We ran DFT (PBEsol) on SnAg2H6 in Fm-3m, #225 and found that its lowest optical phonon at the zone centre (negative if imaginary) is -1093 cm⁻¹.
When In2EuO4I in P4/mmm, #123 is calculated with DFT (PBEsol), the lowest optical phonon at the zone centre (negative if imaginary) is -52.83 cm⁻¹.
We ran DFT (PBEsol) on MgZn2Te3 in Cmc21 and found that its lowest optical phonon at the zone centre (negative if imaginary) is 32.70 cm⁻¹, its mean lattice thermal conductivity at 300 K is 7.142 W/(m K) and its mean lattice thermal conductivity at 300 K with a single isotope of each element is 7.324 W/(m K).
When Sn2CdBeSbAs3 in Cm, #8 ((001)-plane biaxial strain: -3.6%) is calculated with DFT (r2SCAN), the lowest optical phonon at the zone centre (negative if imaginary) is 51.70 cm⁻¹.
We ran PET-OMat-S (machine-learned potential) on Zn2KRbAs2 in P-3m1, #164 and found that its lowest optical phonon at the zone centre (negative if imaginary) is 43.16 cm⁻¹, its mean lattice thermal conductivity at 300 K is 2.719 W/(m K), its lattice thermal conductivity across the c axis at 300 K is 3.580 W/(m K), its lattice thermal conductivity along the c axis at 300 K is 0.996 W/(m K) and its mean lattice thermal conductivity at 300 K with a single isotope of each element is 2.762 W/(m K).
When HfCs2Cl4Br2 in C2/m, #12 (biaxially strained by +3% in the (100) plane, cell otherwise fixed) is calculated with DFT (PBEsol), the lowest optical phonon at the zone centre (negative if imaginary) is 28.54 cm⁻¹, the mean electronic relative permittivity is 3.074 and the long-wavelength refractive index (mean over directions) is 1.753.
We ran AM05 on Hf2P2Se in P-3m1, #164 and found that its lowest optical phonon at the zone centre (negative if imaginary) is 61.61 cm⁻¹.
We ran PET-OMat-S (machine-learned potential) on beta-tungsten ((001)-plane biaxial strain: +1.5%) and found that its lowest optical phonon at the zone centre (negative if imaginary) is 94.88 cm⁻¹.
When SnSi3Ge6 in Cm, #8 (+3.38% [010]/[100] shear strain) is calculated with SevenNet-0 (machine-learned potential), the lowest optical phonon at the zone centre (negative if imaginary) is 58.59 cm⁻¹.
When GeSi6C7 in I-4m2, #119 is calculated with PET-OMAD-S (machine-learned potential), the lowest optical phonon at the zone centre (negative if imaginary) is 143.3 cm⁻¹, the mean lattice thermal conductivity at 300 K is 214.3 W/(m K), the lattice thermal conductivity across the c axis at 300 K is 267.6 W/(m K) and the mean lattice thermal conductivity at 300 K with a single isotope of each element is 269.7 W/(m K).
When VW2 in I4/mmm (+4.5% shear strain between [001] and [110]) is calculated with optB88-vdW, the lowest optical phonon at the zone centre (negative if imaginary) is 157.4 cm⁻¹.
We ran DFT (PBEsol) on B2 cobalt aluminide in Pm-3m, #221 (+2.4% [110]/[001] shear strain) and found that its lowest optical phonon at the zone centre (negative if imaginary) is 322.9 cm⁻¹.
We ran PET-OMAD-S (machine-learned potential) on YCuGe in P63mc, #186 (using the CuYSn cell parameters) and found that its lowest optical phonon at the zone centre (negative if imaginary) is 70.00 cm⁻¹.
We ran r2SCAN+D3(BJ) on Zr2SSeTe2 in P3m1, #156 (-0.8% uniaxial strain parallel to [11-20]) and found that its lowest optical phonon at the zone centre (negative if imaginary) is 20.31 cm⁻¹.
We ran r2SCAN+rVV10 on GeSbTe3 in P21/m, #11 (at 1 GPa) and found that its lowest optical phonon at the zone centre (negative if imaginary) is 41.86 cm⁻¹.
We ran DFT (PBEsol) on InZnCu in F-43m, #216 and found that its lowest optical phonon at the zone centre (negative if imaginary) is 131.0 cm⁻¹, its electron-phonon coupling constant λ is 0.365 and its electrons' mean free path at 300 K is 17.33 nm.
We ran DFT (r2SCAN) on Te2SeSO8 in Cm, #8 (biaxially strained by +3% in the (010) plane, cell otherwise fixed) and found that its lowest optical phonon at the zone centre (negative if imaginary) is -88.27 cm⁻¹, its mean electronic relative permittivity is 4.058 and its long-wavelength refractive index (mean over directions) is 2.014.
When Ni4Fe in I4/m, #87 is calculated with MEAM (force field), the lowest optical phonon at the zone centre (negative if imaginary) is 198.2 cm⁻¹.
We ran DFT (PBEsol) on AlGa3N4 in I-42m, #121 (-4.5% uniaxial strain parallel to [001]) and found that its lowest optical phonon at the zone centre (negative if imaginary) is 207.2 cm⁻¹.
When La2CaSiN in P4/mmm, #123 is calculated with DFT (PBEsol), the lowest optical phonon at the zone centre (negative if imaginary) is 68.46 cm⁻¹.
We ran rVV10 on N2SeS2O2 in C2/c, #15 (at 0.5 GPa) and found that its lowest optical phonon at the zone centre (negative if imaginary) is 43.02 cm⁻¹.
When Al4In2P3As3 in P3m1, #156 ((0001)-plane biaxial strain: -2%) is calculated with hybrid DFT (HSE06), the lowest optical phonon at the zone centre (negative if imaginary) is 36.93 cm⁻¹.
When AlGa2NAs2 in I-4m2, #119 (at 2.5 GPa) is calculated with DFT (PBEsol), the lowest optical phonon at the zone centre (negative if imaginary) is 65.73 cm⁻¹.
When TiCrCN in R3m, #160 (at 7.5 GPa) is calculated with PET-OMat-S (machine-learned potential), the lowest optical phonon at the zone centre (negative if imaginary) is 142.8 cm⁻¹.
When Rb2MgCdAs2 in P-4m2 is calculated with PET-MAD-S 1.6 (machine-learned potential), the lowest optical phonon at the zone centre (negative if imaginary) is 68.65 cm⁻¹, the mean lattice thermal conductivity at 300 K is 2.319 W/(m K), the lattice thermal conductivity across the c axis at 300 K is 2.940 W/(m K), the lattice thermal conductivity along the c axis at 300 K is 1.079 W/(m K) and the mean lattice thermal conductivity at 300 K with a single isotope of each element is 2.335 W/(m K).
When BiNiHf in F-43m, #216 is calculated with DFT (r2SCAN), the lowest optical phonon at the zone centre (negative if imaginary) is 134.5 cm⁻¹.
When Fr2MoOBr5 in I4mm is calculated with DFT (r2SCAN), the lowest optical phonon at the zone centre (negative if imaginary) is 13.87 cm⁻¹.
We ran rVV10 on PbIn2Cl2Br2 in C2/m, #12 and found that its lowest optical phonon at the zone centre (negative if imaginary) is 23.25 cm⁻¹.
We ran DFT (r2SCAN) on Ga2Zn3Se6 in R3, #146 and found that its lowest optical phonon at the zone centre (negative if imaginary) is 55.45 cm⁻¹, its mean electronic relative permittivity is 6.471 and its long-wavelength refractive index (mean over directions) is 2.544.
We ran DFT (PBEsol) on Cu5Au3 in Cmmm, #65 (at 6 GPa) and found that its lowest optical phonon at the zone centre (negative if imaginary) is 67.66 cm⁻¹.
We ran DFT (r2SCAN) on CaF2-type nickel disilicide (+1% uniaxial strain parallel to [110]) and found that its lowest optical phonon at the zone centre (negative if imaginary) is 312.7 cm⁻¹, its electron-phonon coupling constant λ is 0.277 and its electrons' mean free path at 300 K is 13.89 nm.
When Al3InAs2Sb2 in R3m, #160 (biaxially strained by +3% in the (0001) plane, cell otherwise fixed) is calculated with DFT (r2SCAN), the lowest optical phonon at the zone centre (negative if imaginary) is 43.49 cm⁻¹.